DFT results

A Ga atom (bonded to 4 O; 2.88 Å from the defect) at an O vacancy (charge +2; the missing O was bonded to 2 In, 1 Ga and 1 Zn; nearest metals In at 2.4 Å, In at 2.5 Å, Zn at 2.5 Å, Ga at 2.9 Å and Ga at 3.4 Å) in a-InGaZnO4 cooled at a rate of 3 × 10¹² K/s was studied in HSE06 on r²SCAN geometries (remark: such values missed their lab check; a learned potential made the glass), where its ⁷¹Ga quadrupolar coupling constant C_Q equals 22.6 MHz.